{"compound": "Y4Al3GaO12", "space_group": "P-1, #2", "method": "LDA", "remark": "doubtful: it includes the strain energy of another functional's geometry", "enthalpy of mixing ΔH_mix from the Pnma end members YGaO3 and YAlO3 [meV per atom]": 5.547}